DFT results

r2SCAN predicts that CuGe15Te8Se8 (P1) has a bulk modulus B_0 of 28 GPa.
r2SCAN predicts that Pb2Pa2O7 (Cmmm) has a calculated density of 9.63 g/cm^3, an energy above the lowest-energy combination of other phases of 24 meV/atom and a cohesive energy per atom of 6.36 eV atom⁻¹.
r2SCAN gives the (210) surface of HfTaN (P4/nmm) a surface energy σ of 2.38 J m⁻².
revTPSS gives Rh6Ga19 (C2/m) an atomic volume of 15.8 A^3/atom.
the study of adsorption in HSE06 (starting from r2SCAN's structures) predicts that the (130) Sr2La2O5 surface (Cmcm) has a DFT-HSE06 adsorption energy of atomic fluorine of 0.204 eV.
G0W0@r2SCAN gives Nd3SbO7 (Cmcm) (remark: 4f levels left out) a calculated E_g^G₀W₀ of 5.15 eV.
r2SCAN predicts that the (100) Nd3Pd5Sn5 surface (C2/m) (remark: on the Nd side of (100), with the saddle 0.20 eV below the gas) has a dissociative adsorption barrier of gas-phase H2O (r2SCAN) of 0.00 eV.
HSE06 gives ZnInAsSe (Pca2_1) a calculated energy band gap of 1.29 eV.
HSE06+MBD-FI (on r2SCAN+D4's structures) predicts that Hf3Te2 (I4/mmm) (scheme: MBD-FI, parts: layers) has an exfoliation energy at the HSE06+MBD-FI level of 31.4 meV Å⁻².
PBEsol gives ordered Ba0.875Ca0.125O2 (Cm) a bulk modulus B_0 of 72 GPa.
r2SCAN+rVV10 gives antiperovskite Sr3PbO (Pm-3m) a total magnetic moment per atom of 0.00 μB per atom.
r2SCAN predicts that the (010) EuAu2Hg surface (Cmcm) has a surface energy σ of 0.55 J m⁻².
r2SCAN predicts that the (132) Ti5NbC3 surface (C2/m) has a surface energy σ of 2.02 J m⁻².
r2SCAN predicts that AgMg3Al4(HPO4)4(PO4)4·8H2O (P1) (remark: the magnetic order is undecided) has a total magnetic moment per atom of 0.01 μB per atom.
r2SCAN predicts that the (105) Sc4HfN5 surface (Immm) has an electron work function of 2.32 eV.
DD-r2SCANH with spin-orbit coupling gives BaRh2Si9 (C2/c) an energy by which the lowest direct gap exceeds the band gap with the DD-r2SCANH functional of 0.18 eV.
r2SCAN gives FeRh3 (I4/mmm) a heat of formation of -0.08 eV atom⁻¹.
r2SCAN predicts that Mg4TeSe2S (Pmn21) has a bulk modulus B_0 of 48 GPa.
r2SCANh gives Ba16HfSn7O32 (C2/m) a calculated E_g (with SOC) of 4.52 eV, a calculated density of 6.75 g/cm^3 and an energy above the lowest-energy combination of other phases of -1 meV/atom.
r2SCAN predicts that the (221) CoIr3 surface (Pm-3m) has a surface energy σ of 2.62 J m⁻².
LDA predicts that the (11-29) Ca2Al7 surface (R-3m) has a surface energy σ of 0.96 J m⁻².
r2SCAN predicts that Fe4Ni15Sn (P4/m) has a bulk modulus B_0 of 204 GPa.
r2SCAN predicts that a neutral vacancy on the Mn sublattice (V_Mn) in L12 MnPt3 (Mn-rich regime) has a formation energy E_f of 2.85 eV.
r2SCAN+rVV10 gives the (111) PtS surface (P4_2/m) a surface energy σ of 1.47 J m⁻².
r2SCAN predicts that the (11-22) surface of hexagonal La2O3 (P-3m1) has a surface energy σ of 1.00 J m⁻².
r2SCAN+rVV10 predicts that Li2TiF6 (P4_2/mnm) has a calculated energy band gap of 5.10 eV.
r2SCAN+rVV10 predicts that the (10-1) surface of In31HfTe16S32 (P1) (remark: may be polar) has a surface energy σ of 0.49 J m⁻².
r2SCAN+U gives YZn2FeTi2(PO4)6 (R3) a bulk modulus B_0 of 119 GPa.
r2SCAN predicts that the (100) LiScSi2O6 pyroxene surface (C2/c) has a surface energy σ of 1.15 J m⁻².
r2SCAN+rVV10 predicts that Ca2CuO2Br2 (I4/mmm) has a rigidity modulus of 32 GPa and a Young's modulus E of 78 GPa.
optB86b-vdW predicts that PaNBr (R-3m) has a total magnetic moment per atom of 0.00 μB per atom.
BEEF-vdW, on RPBE's structures predicts that the (011) Mg3Zr5 surface (Pmm2) (slab: large) has an adsorption energy ΔE_O calculated with the BEEF-vdW functional of -3.49 eV.